Simulation summary

crystal & symmetry & system & theory & calculated band-gap energy [eV] \\
\hline
BaNiPF & P4/nmm & (001) in-plane biaxial strain of +0.8% & HISS & 0.0 \\
ordered Mg$_{2}$Ta$_{0.5}$Nb$_{0.5}$N$_{3}$ & Cm & - & HSE06 & 3.9 \\
Ag$_{2}$Rh$_{5}$ & I4/mmm & - & AM05 & 0.0 \\
NaAg$_{2}$AlF$_{6}$ & R$\bar{3}$ & - & WC & 2.2 \\